First-principles data

According to HSE06, Zn2Cd2SSeTe2 in P-4 has a lattice constant a of 6.045 Å, a lattice constant c of 12.20 Å, a density of 5.378 g/cm³, a mean distance to the nearest neighbour of 2.535 Å and a mean distance from Cd to its 4 nearest neighbours of 2.706 Å.
According to r2SCAN, magnesium on the germanium site in Hf3Ge2 in P4/mbm (1 in 12) has a lattice constant a of 7.179 Å, a lattice constant c of 3.673 Å, a mean distance from the doped site to its 9 nearest neighbours of 2.848 Å and a change in volume per atom of 0.939 %.